Relaxed structures from a DFT study of an O vacancy holding one H in amorphous SnO2

They can include metastable forms and reference structures, such as a clean host or a free molecule. Learned potentials proposed many of the starting structures, and made any amorphous part.

A periodic cell (HO103Sn52, charge +1), relaxed in HSE06:
156
Lattice="12.6305 0 0 0 12.6305 0 0 0 12.6305" pbc="T T T"
Sn 11.974 4.631 0.074
O 1.17 1.176 0.175
O 3.81 1.129 0.27
Sn 2.641 2.84 0.328
Sn 8.116 5.678 0.292
Sn 4.42 6.351 0.258
O 0.661 11.04 0.316
O 6.023 11.808 0.518
O 11.902 6.576 0.784
Sn 5.74 1.117 0.944
Sn 1.155 7.606 0.87
O 0.98 3.882 0.978
O 5.769 3.153 1.128
O 3.575 4.704 1.211
O 6.386 5.788 1.256
Sn 9.194 0.293 1.395
O 2.416 9.17 1.362
O 9.543 6.125 1.461
O 5.378 9.541 1.505
O 11.071 3.739 1.611
O 8.258 11.152 1.763
Sn 10.682 7.812 1.933
O 12.454 8.815 1.92
O 7.538 1.175 2.067
O 4.09 7.101 2.071
O 2.461 11.869 2.064
O 10.722 11.884 2.114
O 2.546 2.265 2.304
O 1.358 6.347 2.304
O 8.325 3.967 2.438
Sn 1.048 10.4 2.365
Sn 6.218 11.139 2.458
O 5.085 0.289 2.744
Sn 6.312 4.409 2.741
O 8.815 8.423 2.653
Sn 0.612 3.118 2.788
Sn 3.87 8.948 2.829
Sn 2.95 5.572 3.047
O 9.934 1.492 3.055
Sn 10.252 4.767 3.068
H 10.894 9.618 3.053
O 0.249 1.286 3.202
Sn 3.171 0.709 3.337
Sn 9.35 10.366 3.334
Sn 11.361 0.212 3.803
Sn 8.341 2.372 3.78
O 10.445 6.665 3.752
O 2.096 9.322 3.82
O 4.767 5.131 3.855
O 4.943 10.306 3.917
O 0.046 11.216 3.943
O 2.012 4.032 3.985
O 12.096 4.296 3.951
O 7.239 6.025 4.008
O 6.456 2.883 4.105
O 7.448 10.853 4.054
Sn 8.674 7.442 4.549
O 4.066 7.814 4.574
O 9.475 3.916 4.74
O 4.014 1.923 4.821
O 9.917 11.718 4.82
O 1.855 6.423 4.854
O 2.468 12.307 4.903
Sn 5.603 6.663 4.974
O 9.368 9.241 5.139
O 6.867 8.227 5.333
O 7.991 1.355 5.515
Sn 0.839 4.817 5.497
Sn 2.014 8.284 5.553
Sn 6.391 10.191 5.585
O 11.996 0.504 5.729
Sn 5.908 1.531 5.743
O 5.579 12.17 5.677
Sn 0.663 11.573 5.896
O 1.081 2.773 6.16
O 8.968 6.397 6.341
O 2.081 10.234 6.328
Sn 3.726 11.564 6.335
O 0.264 8.119 6.437
Sn 3.146 2.712 6.53
Sn 10.017 4.53 6.621
Sn 9.762 10.627 6.604
O 2.699 4.696 6.691
O 11.926 5.037 6.667
O 5.249 3.088 6.806
O 5.492 5.843 6.759
O 4.869 9.888 6.814
O 11.764 10.607 6.869
O 10.553 2.534 7.009
O 3.77 0.824 7.136
O 3.103 7.84 7.185
O 7.732 10.518 7.205
Sn 12.452 1.703 7.299
O 8.195 3.649 7.294
Sn 8.795 1.628 7.442
O 1.145 0.147 7.549
O 10.076 8.771 7.691
O 6.862 1.155 7.771
Sn 3.712 6.079 7.814
O 9.685 12.437 7.923
Sn 6.393 4.314 8.002
Sn 12.102 8.901 8.027
Sn 8.894 7.165 8.242
O 3.355 11.212 8.328
O 2.459 2.481 8.511
O 10.046 5.444 8.509
Sn 3.891 9.281 8.615
Sn 2.766 0.392 8.904
O 4.548 4.592 8.89
O 7.299 5.92 8.945
O 4.774 7.444 9.017
O 12.526 7.218 9.119
O 12.14 1.835 9.217
O 7.577 8.406 9.234
O 2.33 5.708 9.35
Sn 7.284 10.425 9.272
O 2.297 8.837 9.633
O 12.132 10.059 9.61
Sn 6.243 1.156 9.694
O 9.234 1.822 9.663
O 6.564 3.165 9.707
O 5.389 10.094 9.781
O 4.374 0.897 9.932
Sn 2.884 3.842 9.862
O 9.291 10.449 9.936
O 7.555 12.301 9.926
Sn 11.196 6 10.006
Sn 9.698 12.453 10.038
O 9.927 7.531 10.07
Sn 6.265 7.138 10.285
Sn 1.517 7.24 10.409
O 1.699 0.031 10.554
Sn 0.222 1.378 11.016
O 1.575 3.035 11.108
O 0.161 5.524 11.061
O 11.422 12.257 11.053
Sn 9.003 8.881 11.264
Sn 9.58 2.835 11.366
O 5.66 5.532 11.422
O 3.988 3.524 11.495
O 10.215 4.876 11.451
O 7.29 9.889 11.468
Sn 12.159 10.202 11.539
O 6.431 1.599 11.708
Sn 5.976 3.55 11.666
O 7.881 7.194 11.7
O 0.502 8.406 11.748
O 11.514 2.716 11.79
O 5.154 8.002 11.807
O 3.6 10.851 11.845
O 7.974 3.888 12.064
O 2.539 6.755 12.131
Sn 5.355 10.059 12.118
O 9.28 0.973 12.168
O 10.491 9.283 12.493
Sn 2.417 12.213 12.586
